DFT results

According to DFT-PBEsol, a neutral Ga vacancy (site 7 of 8) in Ga4N3As (Pm) (32-atom cell) has a density of states within about 0.4 eV of the Fermi energy of 0.101 states/eV per atom. At the vdW-DF2 level, Co replacing Ni (site 2 of 3) in PdNi6 intermetallic (No. 166) (x_Co = 4.17%) shows a density of states within about 0.4 eV of the Fermi energy of 1.490 states/eV per atom, a spin polarization near the Fermi level of -58.64 %, a net spin magnetic moment per cell of 16.16 μB and a max. atomic spin moment ms of 1.679 μB.